| crystal | symmetry | case | theory | calculated minimum direct band gap [eV] |
|---|---|---|---|---|
| Pb2Bi2Te5 | Cm | (010) surface, thickness t = 6.3 Å | HSE06@PBE | 1.433 |